{"formula": "Cs2PtSb2", "sg": "Cmcm", "xc": "HSE06", "calculated band gap [eV]": 1.2}
{"formula": "Sr2Ag3In4Sn", "sg": "P-4m2", "xc": "r²SCAN", "bulk modulus [GPa]": 51}
{"formula": "CoIr8", "sg": "I4/mmm", "xc": "r²SCAN", "volume [Å³/atom]": 14}
{"formula": "HfY7", "sg": "Fm-3m", "xc": "r²SCAN", "states at the Fermi level [per eV per atom]": 1.22}
{"formula": "Ga2Sr3", "sg": "C2/c", "xc": "r²SCAN", "permittivity at 633 nm (ε1)": -5.7, "permittivity at 633 nm (ε2)": 12}
{"formula": "Ir6WV3", "sg": "P2_1/m", "xc": "r²SCAN", "energy of formation [eV/atom]": -0.5}
{"formula": "Sr3AgAl3Ge2", "sg": "P-62m", "xc": "r²SCAN", "reflectance (450 nm) [%]": 54, "reflectance (550 nm) [%]": 60, "reflectance (633 nm) [%]": 59, "reflectance (650 nm) [%]": 58}
{"formula": "MnCu3Te2S2", "sg": "Cmm2", "xc": "r²SCAN", "elastic constant (C11) [GPa]": 90.9, "elastic constant (C12) [GPa]": 20.4, "elastic constant (C13) [GPa]": 25.1, "elastic constant (C22) [GPa]": 52.7, "elastic constant (C23) [GPa]": 20.3, "elastic constant (C33) [GPa]": 54.6}
{"formula": "Y4BaTe6", "sg": "Cmcm", "xc": "r2SCAN+rVV10", "states at the Fermi level per eV per atom of its element (Ba 5d)": 0.10, "states at the Fermi level per eV per atom of its element (Y 4d)": 0.79, "states at the Fermi level per eV per atom of its element (Te 5s)": 0.004, "states at the Fermi level per eV per atom of its element (Te 5p)": 0.072}
{"formula": "LaRb2CsBr6", "sg": "P2_1/c", "xc": "r2SCAN+rVV10 shifted to the HSE06 gap", "refractive index at long wavelengths": 1.67, "electronic permittivity": 2.78, "refractive index at 589 nm": 1.69, "birefringence at long wavelengths": 0.011, "birefringence at 589 nm": 0.011, "Abbe number": 37}
{"formula": "Mn3Co2O8", "sg": "Pmn2_1", "xc": "r2SCAN+U shifted to the HSE06 gap", "refractive index at long wavelengths": 2.52, "electronic permittivity": 6.35, "refractive index at 589 nm": 2.78, "birefringence at long wavelengths": 0.184, "birefringence at 589 nm": 0.260, "onset of direct absorption at 1 per μm [eV]": 2.44}
{"formula": "Cu5Pd2Fe", "sg": "Pbam", "xc": "r²SCAN", "resistivity times mean free path along worst axis [×10⁻¹⁶ Ω m²]": 16.2, "spin polarisation of current [%]": 60}